Calculated properties

Crystal & Case & Functional & Remark & Estimated outward kinetic energy of the ejected HfF5 after a recoil of 18.65 eV [eV] & Estimated outward kinetic energy of the ejected HfF5 after a recoil of 30.91 eV [eV] \\
\hline
bare a-HfO2 modified by 2:1 F-for-O replacement (7.5/nm²) & recoil ejection of HfF from the surface, Hf at z_top − 2.21 Å (z_top = highest atom), HfF kicked as one unit along the outward normal, bonded to the surface via 1 Hf-O and 5 Hf-F, A = 1.19 nm², T = 0 K & r²SCAN molecular dynamics & not checked against measurements; a learned potential made the glass & 3.21 & 12.93 \\